First-principles data

| crystal | case | method | remark | result |
|---|---|---|---|---|
| amorphous HfO2 film surface with an areal OH density of 6.7/nm² | reaction [C4H10O3Si]H* + Hf(NMe2)4 → [C4H10O3Si]Hf(NMe2)3* + HNMe2 (Hf(NMe2)4 = tetrakis(dimethylamido)hafnium) at a full inhibitor layer of butyltrihydroxysilane (bound by Si(nBu)(OH)3 + OH* → SiC4H11O3* + H2O; 4.2 per nm²), less one molecule per cell,, cell footprint 1.19 nm², gas pressure set to 10 Pa | transition-state theory on rev-vdW-DF2//r²SCAN+rVV10 | not checked against measurements; one patch of a glass that a learned potential made; the reference layer relaxed to a lower form; with estimated vibrations | log10(r_net / s⁻¹) per site at 150 °C, competing reactions neglected 2.5; log10(r_net / s⁻¹) per site at 250 °C, competing reactions neglected 1.1; log10(r_net / s⁻¹) per site at 350 °C, competing reactions neglected 0.1 |
| bare (111) face of copper | reaction [C3H3N2]* + Ru(tmm)(CO)3 → [C3H3N2]Ru(tmm)(CO)2* + CO (Ru(tmm)(CO)3 = tricarbonyl(trimethylenemethane)ruthenium) at a full inhibitor layer of imidazole (bound by imidazole → C3H3N2* + ½ H2; 6.1 per nm²), less one molecule per cell,, cell footprint 1.48 nm², gas pressure set to 10 Pa | transition-state theory on optB88-vdW//r²SCAN+rVV10 | not checked against measurements; a higher saddle may lie on the way; a spectator ligand has slipped on or left its metal; an unconfirmed saddle; the separated products may be too high; with estimated vibrations | log10(r_net / s⁻¹) per site at 150 °C, competing reactions neglected -19.2; log10(r_net / s⁻¹) per site at 250 °C, competing reactions neglected -15.8; log10(r_net / s⁻¹) per site at 350 °C, competing reactions neglected -13.4 |
| bare (111) face of platinum | reaction [C6H6N]H* + HfCl4 → [C6H6N]HfCl3* + HCl at a full inhibitor layer of aniline (bound by aniline → aniline*; 1.8 per nm²), cell footprint 1.67 nm², gas pressure set to 10 Pa | transition-state theory on r²SCAN+rVV10 | not checked against measurements; no saddle was found; the products lie above the transition state; with estimated vibrations | log10(r_net / s⁻¹) per site at 150 °C, competing reactions neglected -9.0 |
| bare (110) face of tungsten | reaction HfCl4 → HfCl3* + Cl* at a full inhibitor layer of benzoic acid (bound by PhCOOH → C7H5O2* + ½ H2; 2.0 per nm²), less one molecule per cell,, cell footprint 1.48 nm², gas pressure set to 10 Pa | transition-state theory on rev-vdW-DF2//r²SCAN+rVV10 | not checked against measurements; the product can fall back, so it assumes a further step that takes 1 s; with estimated vibrations | log10(r_net / s⁻¹) per site at 150 °C, competing reactions neglected -4.3; log10(r_net / s⁻¹) per site at 250 °C, competing reactions neglected -3.4; log10(r_net / s⁻¹) per site at 350 °C, competing reactions neglected -2.8 |
| 0.25 ML O(hcp)/Ru(0001) in the (2×2) phase | reaction [C6H5N]H* + Hf(NMe2)4 → [C6H5N]Hf(NMe2)3* + HNMe2 (Hf(NMe2)4 = tetrakis(dimethylamido)hafnium) at a full inhibitor layer of aniline (bound by aniline → C6H6N* + ½ H2; 4.0 per nm²), cell footprint 1.76 nm², gas pressure set to 10 Pa | transition-state theory on optB88-vdW//r²SCAN+rVV10 | not checked against measurements; from a constrained structure, not a true saddle; the final products' energy is unknown; with estimated vibrations | log10(r_net / s⁻¹) per site at 150 °C, competing reactions neglected -45.7; log10(r_net / s⁻¹) per site at 250 °C, competing reactions neglected -38.1; log10(r_net / s⁻¹) per site at 350 °C, competing reactions neglected -32.8 |
| amorphous Si3N4 with 4.3 NH2 and 4.3 NH per nm², carrying the product of N-H* + Ru(cymene)(chd) → N-Ru(cymene)(chd·H)* | reaction Ru(cymene)(chd·H)* + H2 → Ru(chd·H)(H2)* + cymene (with the co-reactant's H-H bond parted), 1.16 nm² cell, gas at 10 Pa | transition-state theory on optB88-vdW//r²SCAN+rVV10 | not checked against measurements; a lower path may exist; crowded by its periodic images; its edge-sharing tetrahedra may be unusually reactive; one patch of a glass that a learned potential made; the reference surface relaxed to a lower form; the saddle covers only part of the step; the slab has a lower form; the surface rearranged as it relaxed; with estimated vibrations | log10(r_net / s⁻¹) per site at 150 °C, competing reactions neglected -7.1; log10(r_net / s⁻¹) per site at 250 °C, competing reactions neglected -5.3; log10(r_net / s⁻¹) per site at 350 °C, competing reactions neglected -4.0; log10(r_net / s⁻¹) per site at 450 °C, competing reactions neglected -3.1 |
| a-Si2N2O with mixed termination (1.7 NH2 + 3.4 OH + 3.4 NH per nm²) | reaction O-[C3H9Si]* + Hf(NMe2)4 → O-Hf(NMe2)3* + [C3H9Si]NMe2 (Hf(NMe2)4 = tetrakis(dimethylamido)hafnium) at a full inhibitor layer of (dimethylamino)trimethylsilane (bound by SiMe3(NMe2) + H* → SiC3H9* + C2H7N; 2.5 per nm²), less one molecule per cell,, cell footprint 1.18 nm², gas pressure set to 10 Pa | transition-state theory on ωB97M-V//r²SCAN+rVV10 | not checked against measurements; from a constrained structure, not a true saddle; its edge-sharing tetrahedra may be unusually reactive; one patch of a glass that a learned potential made; the slab has a lower form; with estimated vibrations | log10(r_net / s⁻¹) per site at 150 °C, competing reactions neglected -24.9; log10(r_net / s⁻¹) per site at 250 °C, competing reactions neglected -21.4; log10(r_net / s⁻¹) per site at 350 °C, competing reactions neglected -19.1 |
| bare TiN(100) | reaction [C2F3O2]* + Mo(CO)6 → [C2F3O2]Mo(CO)5* + CO at a full inhibitor layer of CF3COOH (bound by CF3COOH → C2O2F3* + ½ H2; 5.6 per nm²), 1.78 nm² cell, gas at 10 Pa | transition-state theory on r²SCAN+rVV10 | not checked against measurements; from a constrained structure, not a true saddle; the final products' energy is unknown; with estimated vibrations | log10(r_net / s⁻¹) per site at 150 °C, competing reactions neglected -78.7; log10(r_net / s⁻¹) per site at 250 °C, competing reactions neglected -64.1; log10(r_net / s⁻¹) per site at 350 °C, competing reactions neglected -54.1 |
| a-SiO2 (4.1 OH/nm²) bearing O-Mo(PhEt)(PhEt·H)* formed by O-H* + Mo(PhEt)2 → O-Mo(PhEt)(PhEt·H)* | reaction Mo(PhEt)(PhEt·H)* + H2 → MoH(PhEt)* + PhEt·H2, cell footprint 1.45 nm², gas pressure set to 10 Pa | transition-state theory on HSE06-D3(BJ)//r²SCAN+rVV10 | not checked against measurements; a lower path may exist; one patch of a glass that a learned potential made; the precursor's own reaction is doubtful; the slab has a lower form | log10(r_net / s⁻¹) per site at 150 °C, competing reactions neglected -10.9 |
| O-Co(C5H5)*-modified a-Al2O3 (7.2 OH per square nanometre), the chemisorbed product of O-H* + CoCp2 → O-Co(C5H5)* + CpH | reaction Co(C5H5)* + H2 → CoH(C5H5)* + H* (with that H on an atom that held the fragment), cell footprint 1.11 nm², gas pressure set to 10 Pa | transition-state theory on ωB97M-V//r²SCAN+rVV10 | not checked against measurements; includes a rearrangement of the surface; its electronic state is in doubt; one patch of a glass that a learned potential made; the precursor's own reaction is doubtful; the product can fall back, so it assumes a further step that takes 1 s; the product is barely a minimum; the reference surface isn't in its lowest form; the slab has a lower form; with estimated vibrations | log10(r_net / s⁻¹) per site at 150 °C, competing reactions neglected -17.1; log10(r_net / s⁻¹) per site at 250 °C, competing reactions neglected -16.1; log10(r_net / s⁻¹) per site at 350 °C, competing reactions neglected -15.5; log10(r_net / s⁻¹) per site at 450 °C, competing reactions neglected -15.1 |
| (0001)-oriented hexagonal La2O3 with a hydroxyl-terminated surface carrying 10.0 OH sites per nm² | reaction O-H* + MoO2Cl2 → O-MoOCl2(OH)*, cell footprint 1.20 nm², gas pressure set to 10 Pa | transition-state theory on ωB97M-V//r²SCAN+rVV10 | r2SCAN+rVV10 missed its lab check on sticking probabilities; a higher saddle may lie on the way; includes a surface proton's move; other bonds change too; the product can fall back, so it assumes a further step that takes 1 s; the saddle may be that of another motion; the slab has a lower form; the surface has many forms, and lower ones may exist; with estimated vibrations | log10(r_net / s⁻¹) per site at 150 °C, competing reactions neglected -8.8; log10(r_net / s⁻¹) per site at 250 °C, competing reactions neglected -7.1; log10(r_net / s⁻¹) per site at 350 °C, competing reactions neglected -5.9; log10(r_net / s⁻¹) per site at 450 °C, competing reactions neglected -5.0 |
| amorphous MoO3 with 4.1 OH/nm² (model of the native oxide on Mo) | reaction [C2H5O]* + Ru(tmm)(CO)3 → [C2H5O]Ru(tmm)(CO)2* + CO (Ru(tmm)(CO)3 = tricarbonyl(trimethylenemethane)ruthenium) at a full inhibitor layer of ethanol (bound by EtOH + OH* → C2H5O* + H2O; 3.4 per nm²), less one molecule per cell,, cell footprint 1.46 nm², gas pressure set to 10 Pa | transition-state theory on rev-vdW-DF2//r²SCAN+rVV10 | not checked against measurements; from a constrained structure, not a true saddle; one patch of a glass that a learned potential made; with estimated vibrations | log10(r_net / s⁻¹) per site at 150 °C, competing reactions neglected -16.7; log10(r_net / s⁻¹) per site at 250 °C, competing reactions neglected -13.6; log10(r_net / s⁻¹) per site at 350 °C, competing reactions neglected -11.4 |
| Si(100)-(2×1), with one H on each dimer atom, carrying the product of Ru(chd)(CO)3 → Ru(chd)(CO)2* + CO | reaction RuH(chd)(CO)2* + H2 → RuH(chd)(CO)(H2)* + CO, 1.18 nm² cell, gas at 10 Pa | transition-state theory on HSE06-D3(BJ)//r²SCAN+rVV10 | not checked against measurements; an unconfirmed saddle; other bonds change too; the saddle may be that of another motion; with estimated vibrations | log10(r_net / s⁻¹) per site at 150 °C, competing reactions neglected -18.4; log10(r_net / s⁻¹) per site at 250 °C, competing reactions neglected -14.4; log10(r_net / s⁻¹) per site at 350 °C, competing reactions neglected -11.7; log10(r_net / s⁻¹) per site at 450 °C, competing reactions neglected -9.8 |
| hydroxylated rutile SnO2(110), with 4.7 terminal OH and 4.7 bridging OH per nm² | reaction O-H* + Ru(EtCp)2 → O-Ru(EtCp)* + EtCpH (Ru(EtCp)2 = bis(ethylcyclopentadienyl)ruthenium) at a full inhibitor layer of (dimethylamino)trimethylsilane (bound by SiMe3(NMe2) + H* → SiC3H9* + C2H7N; 2.3 per nm²), 1.29 nm² cell, gas at 10 Pa | transition-state theory on HSE06-D3(BJ)//r²SCAN+rVV10 | not checked against measurements; from a constrained structure, not a true saddle; its electronic state is in doubt; sensitive to the slab's thickness; the final products' energy is unknown; with estimated vibrations | log10(r_net / s⁻¹) per site at 150 °C, competing reactions neglected -71.0; log10(r_net / s⁻¹) per site at 250 °C, competing reactions neglected -57.4; log10(r_net / s⁻¹) per site at 350 °C, competing reactions neglected -48.2 |
| bare (110) face of molybdenum | reaction MoCl5 → MoCl4* + Cl* at a full inhibitor layer of phenylphosphonic acid (bound by PhPO3H2 → PC6H6O3* + ½ H2; 2.0 per nm²), cell footprint 1.54 nm², gas pressure set to 10 Pa | transition-state theory on rev-vdW-DF2//r²SCAN+rVV10 | not checked against measurements; each molecule is taken to wait as the bound ion; from a constrained structure, not a true saddle; other bonds change too; the adsorbed precursor is ionized, so this holds only at about one per cell; the inhibitors move aside, over an unknown barrier; with estimated vibrations | log10(r_net / s⁻¹) per site at 250 °C, competing reactions neglected -1.5; log10(r_net / s⁻¹) per site at 400 °C, competing reactions neglected 1.5; log10(r_net / s⁻¹) per site at 550 °C, competing reactions neglected 3.1 |
| bare Rh(111) | reaction MoO2Cl2 → MoOCl2* + O* at a full inhibitor layer of butanethiol (bound by BuSH → C4H9S* + ½ H2; 7.0 per nm²), 0.99 nm² cell, gas at 10 Pa | transition-state theory on rev-vdW-DF2//r²SCAN+rVV10 | not checked against measurements; an inhibitor lifts off the surface, over an unknown barrier; from a constrained structure, not a true saddle; includes a rearrangement of the surface; its electronic state is in doubt; r2SCAN+rVV10's magnetism here may be an artefact; the final products' energy is unknown; the inhibitors move aside, over an unknown barrier; with estimated vibrations | log10(r_net / s⁻¹) per site at 250 °C, competing reactions neglected -49.4; log10(r_net / s⁻¹) per site at 400 °C, competing reactions neglected -38.4; log10(r_net / s⁻¹) per site at 550 °C, competing reactions neglected -31.4 |